DFT results

| Crystal | Symmetry | System | Theory | Result | measured |
|---|---|---|---|---|---|
| tetragonal Ba2MgSi2O7 (barium magnesium disilicate) | P-421m | - | HSE | computed Eg 6.26 eV | Ba2MgSi2O7 (phase not stated): band gap 7.44 eV (approximate, host of Eu-doped phosphor, photoluminescence excitation) |
| orthorhombic Ta29AsN50 | Amm2 | - | r²SCAN | formation energy -1.19 eV per atom | - |
| monoclinic CuGa2O2(PO4) | C2/m | (021)-oriented surface | r²SCAN | surface energy γ 0.64 J m-2 | - |
| cubic CsRu(CN)3 | Fm-3m | treated as non-magnetic | r²SCAN | atomic volume 17.5 Å³/atom | - |